Computed values

Crystal, Theory, Lu-C distance to the leaving ligand in the reactant [Å], Total Wiberg-Mayer bond order to the leaving ligand, Relaxed force constant of the bond that breaks [N/m], Bader charge on the leaving ligand in the reactant [e], Electronic dissociation energy to unrelaxed fragments [kJ/mol]
gas-phase reaction LuMe3 → LuMe2 + Me, PBE0-D3(BJ), 2.293, 0.81, 149, -0.65, 317